Calculated properties

MACE-MPA-0 (machine-learned potential) run on Ni6CuGe (P-6m2), +1% uniaxial strain along [1-100] finished: energy relative to the unstrained cell = 0.624 meV/atom, uniaxial stress, positive in tension = 1.778 GPa
GGA-PBEsol run on KRbCd2Ir2Cl12 (C2), under uniaxial strain of +2% in the [100] direction finished: energy relative to the unstrained cell = 0.283 meV/atom, uniaxial stress, positive in tension = 0.267 GPa
EAM (force field) run on Co2Cu5Al (R-3m), under uniaxial strain of -0.75% in the [0001] direction finished: energy relative to the unstrained cell = 0.385 meV/atom, uniaxial stress, positive in tension = -1.376 GPa
GGA-PBEsol run on ZnSnCl6 (R-3), biaxially strained by +3% in the (0001) plane finished: energy relative to the unstrained cell = 4.108 meV/atom, mean in-plane stress, positive in tension = 1.035 GPa
MACE-MPA-0 (machine-learned potential) run on Cr2B (I4/mcm), +2% biaxial strain in the (001) plane finished: energy relative to the unstrained cell = 13.80 meV/atom, mean in-plane stress, positive in tension = 11.48 GPa
r2SCAN+D3(BJ) run on Zr2SnSSe5 (Cm), biaxially strained by +1.6% in the (001) plane finished: energy relative to the unstrained cell = 4.929 meV/atom, mean in-plane stress, positive in tension = 1.918 GPa
MACE-MPA-0 (machine-learned potential) run on Co3CuAl4 (P4/mmm), under uniaxial strain of -1.2% in the [100] direction finished: energy relative to the unstrained cell = 0.950 meV/atom, uniaxial stress, positive in tension = -2.148 GPa
PET-OMat-S (machine-learned potential) run on RuCoNi2 (Imm2), under uniaxial strain of -0.75% in the [001] direction finished: energy relative to the unstrained cell = 0.553 meV/atom, uniaxial stress, positive in tension = -1.958 GPa